Compound; Space group; System; Theory; Remark; Result
transition state for gas-phase ligand exchange between VCl4 and SiH(CH3)3 to give VHCl3 and SiCl(CH3)3; -; doublet pathway; ωB97X-D3(BJ); -; "Si-Cl distance (forming bond) 2.46 Å; Si-Cl Mayer bond order (forming bond) 0.48"
TaH(NH3)Cp2 adsorbed on N-terminated ε-TaN(10-11); -; -; optB88-vdW//rev-vdW-DF2; "the same calculation in rev-vdW-DF2 missed its lab check; an adsorbate's ring lies on the surface, and has nearly left its metal"; formation energy (against Ta(s), CH4(g), NH3(g) and H2(g)) 7.14 eV
TiO2 in the rutile structure with Ti partially replaced by Ga and Sb (1 and 1, respectively, in 16 formula units); -; lowest-energy supercell configuration found, free of stress, orthorhombic Fmm2, axes of the undistorted rutile cell, a ≤ b; LDA; "not checked against measurements; undoped rutile TiO2 comes out much too soft; includes local shifts around the defects"; "mean polar displacement of Ti along a 0.000 Å; mean polar displacement of Ti along b 0.000 Å; mean polar displacement of Ti along c 0.008 Å"
T-phase (P42/nmc) HfO2 (101) film with 5 layers of metal ions and vacuum on both sides; -; Miller indices refer to a 3.6 × 3.6 × 5.2 Å cell, 4 O per 45 Å² cell on each surface replaced by 2 F each; PBEsol on r2SCAN+rVV10 geometries; "not checked against measurements; the bare film is only metastable; it may have no barrier to the lower form; only metastable"; energy change from the bare film (per O replaced by 2 F, taking up HF and giving off H2O, negative if favorable) -1.450 eV
the gas-phase ion-pair formation e⁻ + YPhCl2 → YCl2⁺ + Ph⁻ + e⁻; -; -; CCSD(T)//ωB97X-D3(BJ); not checked against measurements; thermochemical threshold energy at 0 K 9.04 eV
amorphous phase of In-Ga-Zn-O with 1:4:1 cation stoichiometry; -; "O atom (bonded to 2 Ga and 1 Zn; 2.70 Å from the defect) at interstitial H (charge -1; as a hydroxyl; nearest metals Zn at 2.4 Å, Ga at 2.4 Å, Ga at 2.4 Å, Ga at 2.5 Å and Ga at 2.7 Å)"; HSE06 on r2SCAN geometries; "such values missed their lab check; a learned potential made the glass; metals trap two of the electrons, and in HSE06 such forms are almost never as stable as charge +1; includes a lasting rearrangement of the glass"; quadrupole coupling C_Q of ¹⁷O 5.56 MHz
bixbyite indium(III) oxide; No. 206; complex of substitutional W on the In site and interstitial O, C1-symmetric defect with net charge +1; HSE06 at r2SCAN's lattice; -; bond length O-W (at the defect) 1.810 Å
hexagonal gallium nitride; -; complex of substitutional Ge on the Ga site and a F interstitial defect, charge +1, spin 1/2, about C1 symmetry, nucleus: Ge with 4 N at 1.89 to 1.91 Å, part of the defect, 4.11 Å from the atom with the most spin; r2SCAN on HSE06 geometries; "this charge is never the stable one; the isotropic part lacks core polarization"; "isotropic ⁷³Ge hyperfine coupling a 0.18 MHz; axial ⁷³Ge hyperfine coupling b (A∥ = a + 2b) -0.06 MHz"
Ge dangling bond (backed by two Si and one Ge) with added OH near the interface of SiO2 on relaxed Si0.75Ge0.25(001); -; depth in Si0.75Ge0.25 = 0.9 Å, relative to interface 1; r²SCAN; "one site in one model; the site was built around H, so may be tight; a lower structure may be missing; not checked against measurements"; "binding energy (positive if bound) relative to a free OH radical (charge 0 before and after) 3.99 eV; binding energy (positive if bound) relative to a free OH radical (Fermi level at the VBM of Si0.75Ge0.25) 3.99 eV; binding energy (positive if bound) relative to a free OH radical (Fermi level at mid-gap of Si0.75Ge0.25) 3.91 eV; binding energy (positive if bound) relative to a free OH radical (Fermi level at the CBM of Si0.75Ge0.25) 3.58 eV"
vapor-phase ligand metathesis of RuHF4 with SiH4 giving RuH2F3 and SiH3F; -; -; PBE0-D3(BJ)//ωB97X-D3(BJ); "not checked against measurements; a species has a lower, rearranged form; a species is a high-lying doublet, not what would really form"; reaction enthalpy at 298 K -17.2 kJ/mol
a-InGaZnO4; -; "O atom (bonded to 2 Ga and 1 Zn; 3.83 Å from the defect) at an O vacancy holding one H (charge -1; as H on metal; the missing O was bonded to 2 In, 1 Ga and 1 Zn; nearest metals In at 1.8 Å, Zn at 1.9 Å, Ga at 2.3 Å, In at 2.6 Å and Zn at 3.0 Å)"; LAK on r2SCAN geometries; "such values missed their lab check; a learned potential made the glass; it may ionize in a larger cell; metals trap two of the electrons, and in HSE06 such forms are almost never as stable as charge +1"; quadrupole coupling C_Q of ¹⁷O 5.38 MHz
vapor-phase ligand metathesis of TaH2(CH3O)3 with AlH3 giving TaH3(CH3O)2 and AlH2(CH3O); -; -; PW6B95-D3(BJ)//ωB97X-D3(BJ); not checked against measurements; reaction enthalpy at 298 K 7.7 kJ/mol
gas-phase dissociation TiCl4(thf)⁻ → TiCl3(thf) + Cl⁻; -; thf: tetrahydrofuran; ωB97M-V//ωB97X-D3(BJ); "not checked against measurements; far from the other functionals"; dissociation energy at 0 K 2.13 eV
reaction Ir(hfac)(CO)2* → Ir(hfac)(CO)* + CO* on Ir(211) precovered with 7.7 CO per nm²; -; 1.82 nm² cell, hfac: hexafluoroacetylacetonate; harmonic transition-state theory on optB88-vdW//rev-vdW-DF2; "the same calculation in rev-vdW-DF2 missed its lab check on clean surfaces' barriers; it may split as it lands; may be too fast, as any rise to the separated fragments isn't counted"; "log10 of the forward rate constant in s⁻¹ (200 °C) 10.7; log10 of the forward rate constant in s⁻¹ (300 °C) 11.1; log10 of the forward rate constant in s⁻¹ (400 °C) 11.4"
ScAl; Pm-3m; V migration by the vacancy mechanism, on Al's site, paired with a vacancy of Al; r²SCAN; not checked against measurements; solute-vacancy binding energy (positive if they attract) -0.07 eV
hydroxylated monoclinic ZrO2(001), with 7.5 bridging OH per nm²; -; recoil ejection of OH from the surface, kick along the outward normal to the group OH as a whole, which has 2 O-Zr bonds to the surface and whose O lies 0.48 Å below the highest atom, 1.07 nm² cell at 0 K; r2SCAN molecular dynamics; "not checked against measurements; the threshold for a recoil of one of its atoms alone could be quite different"; "threshold recoil energy 7.15 eV; ratio of the threshold recoil energy to the frozen-atom removal energy 1.23"
cubic ruthenium monosilicide (RuSi); No. 221; vacancy-mediated K diffusion, Si sublattice, paired with V_Si, rich limits at the elemental references or the onset of spontaneous vacancy formation, other compounds not considered; PBEsol on r2SCAN geometries; "the same calculation in r2SCAN missed its lab check; may not be converged with the cell's size; diffusion in real samples may be far faster"; "activation energy of diffusion with equilibrium vacancies (Ru-rich) 2.17 eV; activation energy of diffusion with equilibrium vacancies (Si-rich) 3.09 eV"
Ti(CH3)Cl3* + SiI3* -> Ti(CH3)Cl2* + SiClI3* on Si/Ti-terminated Ti5Si3 (0001); -; -; r2SCAN+rVV10//rev-vdW-DF2; "this method puts whole depositions too far uphill; run without spin, with rev-vdW-DF2's change with spin added; the program warned about an electronic state; an adsorbed state has a lower form, perhaps behind a barrier; a pose with a barely broken bond is lower"; reaction energy (each species adsorbed separately) 1.79 eV
rutile GeO2 (P42/mnm) with Ta on 2.08% of the Ge sites (7.5×10²⁰ cm⁻³); -; periodic array of neutral dopants, at the undoped r2SCAN lattice, no spin-orbit coupling; LAK on r2SCAN geometries; "the same calculation in HSE06 missed its lab check; dopant states pin the Fermi level, so the carrier count is an estimate"; "Fermi level above the valence band edge 3.088 eV; rise of the absorption edge 0.239 eV"
the reaction Rh(CH2CHCH2)3* → Rh(CH2CHCH2)2(CH2CHCH)* + H* on Rh(211) precovered with 7.9 O per nm²; -; 1.78 nm² cell; rev-vdW-DF2; this method missed its lab check on clean surfaces' barriers; "activation barrier from the adsorbed reactant 0.36 eV; energy of the transition state relative to the gas-phase reactant -1.58 eV"
gas-phase reaction MoO2BrF + HF → MoO2F2 + HBr; -; -; ωB97M-V//ωB97X-D3(BJ); this method missed its lab check on activation energies; activation enthalpy at 298 K (from separated reactants, singlet path) 41.3 kJ/mol
hexagonal germania; -; complex of substitutional P on the Ge site and a vacancy on the O sublattice, charge -1, C1 symmetry, local vibrational mode: the 2nd highest of 7, mainly a stretch of O-P; RPBE at r2SCAN's lattice; its lab check passed, but had no case like this; harmonic wavenumber 999 cm-1
amorphous phase of In-Ga-Zn-O with 1:1:2 cation stoichiometry; -; "O atom (bonded to 2 Ga and 1 Zn; 1.82 Å from the defect) at interstitial H (charge -1; as a hydroxyl; nearest metals Zn at 2.5 Å, Ga at 2.5 Å, Zn at 2.6 Å, Ga at 2.7 Å and Zn at 2.8 Å)"; r²SCAN; "not checked against measurements; a learned potential made the glass; metals trap two of the electrons, and in HSE06 such forms are almost never as stable as charge +1; includes a lasting rearrangement of the glass; without the cell's charged background, about 0.2 eV higher per unit of positive charge; with the core hole its sign may differ"; "initial-state O 1s binding-energy shift (relative to its element's mean in the defect-free film) 0.05 eV; initial-state O 1s binding-energy shift (relative to the same atom without the defect) 0.22 eV"
β-gallium(III) oxide; -; complex of substitutional F on the O site and a vacancy on the Ga sublattice, CN(Ga site) = 4 O at 1.84 Å on average, CN(O site) = 3 Ga at 1.91 Å on average, total moment 1 μ_B in the -1 charge state and 0 μ_B in the -2 charge state, using the metastable structure of the -1 charge state; HISS; -; "mass-weighted displacement ΔQ between the charge states (-1/-2) 2.63 amu^½ Å; largest displacement of an atom between the charge states (-1/-2) 0.15 Å"
the gas-phase ligand exchange B(CH2CH3)2(CH3) + Zn(C2H5)2 → B(CH2CH3)3 + Zn(C2H5)(CH3); -; -; ωB97M-V//ωB97X-D3(BJ); not checked against measurements; "reaction enthalpy at 298 K -12.7 kJ/mol; Gibbs energy of reaction at 100 °C and 1 bar -8.4 kJ/mol; Gibbs energy of reaction at 200 °C and 1 bar -7.3 kJ/mol; Gibbs energy of reaction at 300 °C and 1 bar -6.2 kJ/mol; Gibbs energy of reaction at 400 °C and 1 bar -5.2 kJ/mol"
amorphous phase of In-Ga-Zn-O with 4:1:1 cation stoichiometry; -; "In atom (with a share of the trapped electrons; neighbours O at 2.19, 2.32, 2.33 and 2.62 Å; nearest metal In at 2.94 Å; 1.34 Å from the defect) at an O vacancy (charge 0; the missing O was bonded to 2 In and 1 Ga; nearest metals In at 1.3 Å, In at 1.9 Å, Ga at 2.6 Å, Zn at 3.1 Å and In at 3.9 Å)"; HSE06 on r2SCAN geometries; "such values missed their lab check, which had only other elements; a learned potential made the glass; the sign means little, as η is near 1"; "quadrupole coupling C_Q of ¹¹⁵In -380 MHz; field-gradient asymmetry η 0.92"
gas-phase reaction Sc(OH)2Cl + H2O → Sc(OH)3 + HCl; -; -; PBE0-D3(BJ)//ωB97X-D3(BJ); "the same calculation in ωB97M-V missed its lab check on transition metals' reaction enthalpies; a structure keeps a stray imaginary mode"; reaction enthalpy at 298 K 53.0 kJ/mol
amorphous HfO2 sandwiched between Ti3AlC(001) electrodes; -; "Ti atom (bonded to 1 H at 1.97 Å, 1 C at 2.16 Å, 1 O at 2.29 Å and 3 Al at 2.64 to 3.20 Å; bonded to the added H; in the electrode's outer plane) at interstitial H (0.9 Å outside the electrode's outer plane) in a stack"; r²SCAN; "one small model of the interface; the stack's own moments are left out"; Bader charge of Ti (ground state) 1.12 e
amorphous Ti60N15O25 (a-Ti60N15O25); -; liquid-quenched; GGA-PBEsol; a learned potential made the glass; density of states at the Fermi level 0.64 states/(eV atom)
RuAl; Pm-3m; randomly placed Ru atoms on Al sites, 11.8 per 100 lattice sites, or 24% of the Al sites, begun with parallel moments, atoms at rest, averaged over directions; PBEsol + Kubo-Greenwood; some moments ended antiparallel, which may not be the lowest order; "residual resistivity of one spin channel alone (spin parallel to the starting moments) 270 μΩ cm; residual resistivity of one spin channel alone (spin antiparallel to the starting moments) 260 μΩ cm"
amorphous In-Ga-O with In:Ga = 2:1; -; "O atom (bonded to 3 In and 1 Ga; 3.28 Å from the defect) at an O vacancy (charge 0; the missing O was bonded to 2 In and 1 Ga; nearest metals In at 1.7 Å, In at 1.9 Å, Ga at 2.0 Å, In at 3.6 Å and In at 3.8 Å)"; r²SCAN; "such values missed their lab check; a learned potential made the glass"; "quadrupole coupling C_Q of ¹⁷O -4.58 MHz; field-gradient asymmetry η 0.62"
magnesium aluminate spinel; No. 227; substitutional Pd on the Mg site; r2SCAN with HSE06 band edges; "less sure for a partly filled d or f shell; the host's gap may be too narrow"; "transition level above valence band (+1/0) 2.64 eV; transition level below conduction band (+1/0) 4.54 eV; transition level above valence band (0/-1) 4.39 eV; transition level below conduction band (0/-1) 2.79 eV; transition level above valence band (-1/-2) 6.03 eV; transition level below conduction band (-1/-2) 1.15 eV"